bare RuAl(110), surface Ru atom (bonded to 6 Al and 4 Ru, and to 2 C and Co of the adsorbate; 0.3 Å above the adsorbate-free surface's top heavy atom) beside reacted CoCp2 (split into C10H8Co (on Ru) and 2 × H (on Ru)), coverage 1.00 per nm² by r2SCAN ΔSCF on r2SCAN+rVV10 geometries (remark: its lab check passed, but had no case like this; other products may be lower) => ΔBE(Ru 3d5/2) vs. the substrate peak 0.48 eV, Ru 3d5/2 BE shift from the substrate line (initial-state part only) 0.54 eV, final-state contribution to the Ru 3d5/2 core-level shift relative to the substrate peak -0.06 eV